r2SCAN gives tetragonal Ti2Zn2NiCuAl2 [P-4m2] a D_calc of 6.082 g cm⁻³, an average nearest-neighbour interatomic distance of 2.607 angstrom, an a of 4.273 angstrom, a length of lattice vector c of 6.020 angstrom and an average distance from the Zn site to its 8 nearest neighbors of 2.614 angstrom.

r2SCAN gives tetragonal intermetallic SrCuPb [I41md] a D_calc of 7.125 g cm⁻³, an average nearest-neighbour interatomic distance of 2.917 angstrom, an a of 4.601 angstrom, a length of lattice vector c of 15.78 angstrom and an average distance from the Pb site to its 3 nearest neighbors of 2.643 angstrom.

HSE06 gives tetragonal Li4TiS4 (lithium titanium sulfide) [I-42m] a D_calc of 1.833 g cm⁻³, an average nearest-neighbour interatomic distance of 2.348 angstrom, an a of 5.856 angstrom, a length of lattice vector c of 10.77 angstrom and an average distance from the Ti site to its 4 nearest neighbors of 2.239 angstrom.

When TiO2 (P42/mnm) is measured, the density is 4.24 g/cm³ (rutile, specific gravity) and a = 4.58 Å (rutile). PBEsol predicts that rutile TiO2 [P42/mnm] has a D_calc of 4.281 g cm⁻³, an average nearest-neighbour interatomic distance of 1.942 angstrom, an a of 4.591 angstrom, a length of lattice vector c of 2.939 angstrom and an average distance from the Ti site to its 6 nearest neighbors of 1.954 angstrom.

r2SCAN predicts that monoclinic Ge3Se2Te [P21/m] has a D_calc of 5.535 g cm⁻³, an average nearest-neighbour interatomic distance of 2.661 angstrom, an a of 7.209 angstrom, a cell parameter along the b axis of 3.996 angstrom, an angle β between the conventional lattice vectors a and c of 92.86 ° and an average distance from the Ge site to its 6 nearest neighbors of 2.948 angstrom.

r2SCAN predicts that orthorhombic Cs2CdTe2 (cesium cadmium telluride) [Ibam] has a D_calc of 4.524 g cm⁻³, an average nearest-neighbour interatomic distance of 3.283 angstrom, an a of 8.012 angstrom, a cell parameter along the b axis of 15.51 angstrom, a length of lattice vector c of 7.483 angstrom and an average distance from the Cs site to its 8 nearest neighbors of 3.955 angstrom.

r2SCAN gives hexagonal Ba5CaSr2Ta4O18 [P-6] a D_calc of 6.495 g cm⁻³, an average nearest-neighbour interatomic distance of 2.126 angstrom, an a of 6.040 angstrom, a length of lattice vector c of 15.49 angstrom, a mean separation ⟨d⟩ between barium and its 6 closest neighbors of 2.781 angstrom and a mean separation ⟨d⟩ between calcium and its 6 closest neighbors of 2.735 angstrom.

r2SCAN predicts that Ta3Ag2 [Fmmm] has a D_calc of 14.37 g cm⁻³, an average nearest-neighbour interatomic distance of 2.809 angstrom and a mean separation ⟨d⟩ between silver and its 14 closest neighbors of 3.030 angstrom.

r2SCAN predicts that Cd5MgS4TeSe [Pm] has a D_calc of 4.724 g cm⁻³, an average nearest-neighbour interatomic distance of 2.558 angstrom, an a of 5.967 angstrom, a cell parameter along the b axis of 4.250 angstrom, a length of lattice vector c of 12.77 angstrom and an angle β between the conventional lattice vectors a and c of 90.16 °.

r2SCAN gives tetragonal Ge3C [P-4m2] a D_calc of 5.630 g cm⁻³, an average nearest-neighbour interatomic distance of 2.168 angstrom, an a of 3.605 angstrom, a length of lattice vector c of 5.217 angstrom and an average distance from the C site to its 4 nearest neighbors of 2.103 angstrom.

HSE06 gives cubic Sr2ZnSeO6 [Fm-3m] a D_calc of 5.974 g cm⁻³, an average nearest-neighbour interatomic distance of 2.007 angstrom, an a of 7.731 angstrom and a mean separation ⟨d⟩ between strontium and its 12 closest neighbors of 2.737 angstrom.

r2SCAN predicts that triclinic InPOS3 [P1] has a D_calc of 3.086 g cm⁻³, an average nearest-neighbour interatomic distance of 1.887 angstrom, an a of 5.406 angstrom, a cell parameter along the b axis of 5.814 angstrom, a length of lattice vector c of 5.861 angstrom and an avg. 1NN shell distance (In site) of 2.125 angstrom.

HSE06 predicts that orthorhombic LaMoN3 (lanthanum molybdenum nitride) [Cmcm] has a D_calc of 6.104 g cm⁻³, an average nearest-neighbour interatomic distance of 1.963 angstrom, an a of 3.519 angstrom, a cell parameter along the b axis of 13.63 angstrom, a length of lattice vector c of 6.282 angstrom and an average distance from the La site to its 7 nearest neighbors of 2.548 angstrom.

As measured, Sc2O3 (body-centred cubic, Ia-3) has a density of 3.864 g/cm³. r2SCAN gives tetragonal Sc2O3 (scandium oxide) [P-421c] a D_calc of 3.208 g cm⁻³, an average nearest-neighbour interatomic distance of 1.999 angstrom, an a of 7.192 angstrom, a length of lattice vector c of 5.521 angstrom and an average distance from the Sc site to its 5 nearest neighbors of 2.066 angstrom.

r2SCAN predicts that rhombohedral In4BAs3Sb2 [R3m] has a D_calc of 5.515 g cm⁻³, an average nearest-neighbour interatomic distance of 2.538 angstrom, an a of 4.298 angstrom, a length of lattice vector c of 52.98 angstrom and an average distance from the In site to its 4 nearest neighbors of 2.701 angstrom.

r2SCAN gives CsCaIrH6 [F-43m] a D_calc of 4.750 g cm⁻³, an average nearest-neighbour interatomic distance of 1.940 angstrom, an a of 8.037 angstrom and an average distance from the Ca site to its 12 nearest neighbors of 2.861 angstrom.